{"formula": "4H-carborundum", "sg": "P6₃mc, no. 186", "case": "nearest-neighbor C_Si–S_C pair, 4H polytype, charge +1, spin 1/2, on the hexagonal site of C and the quasi-cubic site of Si, about Cs symmetry, nucleus: Si with 4 C at 1.87 to 1.90 Å, 2.63 Å from the atom with the most spin", "xc": "DD-PBE0 on HSE06 geometries", "net unpaired spin inside the atomic Voronoi polyhedron [electrons]": 0.030}